First-principles data

Task: estimate the PBEsol on HSE06 geometries result for W on Hf's site next to a vacancy of Hf in HfZrO4 (Pc) (polar orthorhombic phase, Hf and Zr in alternate (001) planes, charge -1, spin 1/2, about C1 symmetry, nucleus: Hf with 7 O at 2.02 to 2.29 Å, 3.26 Å from the atom with the most spin) (remark: this charge is never the stable one; the isotropic part lacks core polarization).
Answer: isotropic hyperfine coupling constant of ¹⁷⁷Hf -3.33 MHz and dipolar ¹⁷⁷Hf hyperfine coupling constant T (A∥ = a_iso + 2T) -0.15 MHz

Q: What does DD-PBE0 on HSE06 geometries give for W on Hf's site next to a vacancy of Hf in monoclinic HfO2 (P21/c) (charge -3, spin 1/2, about C1 symmetry, nucleus: Hf with 7 O at 1.92 to 2.32 Å, 3.98 Å from the atom with the most spin) (remark: hardly checked against measurements for such a metal; the isotropic part lacks core polarization)?
A: The isotropic hyperfine coupling constant of ¹⁷⁷Hf is 4.76 MHz and the dipolar ¹⁷⁷Hf hyperfine coupling constant T (A∥ = a_iso + 2T) is 0.36 MHz.